First-principles data

We ran DFT-HSE06 on a (112̄0) slab of rhombohedral Zn₄AgAu₃ in R3̄m (6.6 Å slab) (remark: doubtful: it includes the strain energy of another functional's geometry) and found that its surface energy is 0.8 J/m².
We ran DFT-HSE06 on a (112̄0) slab of PdBaP (~8 Å thick, indexed on the ordered crystal's axes) and found that its theoretical band gap is 0.0 eV.
We ran DFT-r2SCAN on monoclinic Al₄CuAg₂ in Cm and found that its density of states within about 0.4 eV of the Fermi level is 0.293 states/eV per atom.
We ran SCAN+rVV10 on orthorhombic Fe₂MoCr₃ in Amm2 (remark: doubtful) and found that its density of states within about 0.4 eV of the Fermi level is 0.568 states/eV per atom, its spin polarisation near the Fermi level is 9.58 % and its largest spin moment on one atom is 2.416 μB.
We ran DFT-PBEsol on a (010) slab of monoclinic CuAu₈Ge₂ in C2/m (16.0 Å slab) and found that its work function is 4.9 eV.
We ran revPBE0 on tetragonal Al₂Ga₃N₂P₃ in I4̄m2 and found that its theoretical band gap is 1.5 eV.
We ran DFT-PBEsol on neutral antisite Co on the Fe sublattice in tetragonal Co₃Fe₂ in I4/mmm (supercell size: 25 atoms) and found that its mean outward shift of the defect site's first shell of neighbours is 0.018 Å and its largest shift of a host atom is 0.041 Å.
When monoclinic Mg₂SeBr₂ in C2/m is calculated with r²SCAN+D3(BJ), the density is 3.983 g/cm³, the mean distance to the nearest neighbour is 2.678 Å and the mean distance from Br to its 3 nearest neighbours is 2.668 Å.
When a neutral N vacancy (next to 4 Hf and 2 Zr) in Hf2ZrNbN4 in P4/mmm (32-atom cell) is calculated with DFT-PBEsol, the density of states within about 0.4 eV of the Fermi level is 0.377 states/eV per atom.
When WS3 in P4/nmm is calculated with HSE12, the volume is 32 Å³ per atom.
We ran HSE12s on monoclinic SnHf₂GeO₈ in Pm and found that its theoretical widest gap near the Fermi level is 4.571 eV and its theoretical gap between filled and empty levels is 4.571 eV.
We ran rVV10 on a sheet of CdSn2O2Br2 in C2/m (2 layers) and found that its cleavage energy is 0.4 J/m².
When rhombohedral Pd₃Co₅ in R3m is calculated with DFT-PBEsol, the lattice constant a is 2.601 Å and the lattice constant c is 49.98 Å.
We ran r²SCAN+D3(BJ) on an atomically thin sheet of monoclinic Bi₂Sb₄SeTe₈ in Cm (1 ML) (remark: doubtful) and found that its ionization energy is 5.2 eV.
We ran DFT-PBEsol on trigonal BiInRbH in P3m1 (remark: doubtful: the gap is so narrow that the bands may be crossed or inverted) and found that its theoretical band gap is 0.1 eV.
We ran DFT-PBEsol on orthorhombic CdZnMg₂S₃Se in Amm2 and found that its density is 3.622 g/cm³, its mean distance to the nearest neighbour is 2.428 Å, its lattice constant a is 4.020 Å, its lattice constant b is 8.094 Å, its lattice constant c is 11.31 Å and its mean distance from Cd to its 4 nearest neighbours is 2.539 Å.
We ran SevenNet-0+D3(BJ) (machine-learned potential) on tetragonal Bi₄Pt₄Ti₃ in I4̄2m and found that its formation energy is -0.5 eV per atom.
When a (0001) slab of rhombohedral Nb₃Ta₄ in R3̄m (6.6 Å slab) is calculated with v2-sregTM, the work function is 3.9 eV.
When trigonal MoSiGe in P3₂12 is calculated with rSCAN, the formation energy is -0.2 eV per atom.
We ran r²SCAN+rVV10 on a (101̄0) slab of hexagonal Zn₆Y₂Ge₃ in P6̄2m (6.5 Å slab) and found that its theoretical band gap is 0.0 eV.
We ran DFT-HSE06 on a Pb dopant on a Ti site (site 1 of 4) in rhombohedral Ti₄Zr₂HfN₇ in R3m (with 25% lead) and found that its density of states within about 0.4 eV of the Fermi level is 0.207 states/eV per atom.
When W substituting for Nb in Nb2GaC MAX phase in P63/mmc (1 in 16) is calculated with DFT-PBEsol, the lattice constant a is 3.115 Å, the lattice constant c is 13.42 Å, the mean distance from the doped site to its 3 nearest neighbours is 2.117 Å and the change in volume per atom is -0.577 %.
When hexagonal Ni₅Mo in P6̄2m is calculated with EAM (force field), the bulk modulus is 151 GPa.
We ran HISS on the (001) surface of Ba2SnBi2 in Immm (10.2 Å film) and found that its theoretical band gap is 0.0 eV.
We ran N12 on a neutral Si vacancy (site 2 of 2) in BaSr2Mn2Si4O14 in C2 (46-atom cell) (remark: doubtful) and found that its theoretical widest gap near the Fermi level is 0.313 eV.
When tetragonal Sn₄GaAg₃Ba₂ in P4̄m2 is calculated with DFT-r2SCAN, the lattice constant a is 4.771 Å and the lattice constant c is 11.76 Å.
When the (010) surface of ZrTiTe3 in P21/m (5.7 Å film) is calculated with vdW-DF3-opt2, the work function is 4.8 eV.
We ran DFT-PBEsol on a neutral interstitial O atom in triclinic Tl₅LaS₄ in P1̄ (30-atom supercell, referenced to the pure elements) and found that its formation energy is -0.4 eV.
When a neutral In vacancy (site 3 of 3) in Au4In7Bi in P-43m (24-atom cell, from the pure elements) is calculated with MACE-MPA-0 (machine-learned potential), the formation energy is 0.9 eV.
When a (001) slab of Al₂IrSc (around 14 Å in thickness, indices relative to the ordered structure's axes, outermost Al exchanged for Tl) is calculated with rev-vdW-DF2, the density of states within about 0.2 eV of the Fermi level is 0.655 states/eV per atom.
We ran DFT-PBEsol on rhombohedral GaZnPdSr in R3m and found that its density of states within about 0.4 eV of the Fermi level is 0.465 states/eV per atom.
We ran DFT-r2SCAN on a neutral O interstitial in MnFe6Ge in P-6m2 (24-atom cell) and found that its largest shift of a host atom is 0.392 Å.